{"formula": "WSSe", "sg": "Cm", "case": "2D sheet, 1 layer", "xc": "r2SCAN+rVV10", "electron affinity [eV]": 3.74}
{"formula": "AlB2", "case": "(10-11) slab, about 12 Å thick, with Zr for the outermost Al", "xc": "PBE", "electronic DOS in a window of about ±0.2 eV centered on the Fermi energy [states/eV per atom]": 0.203}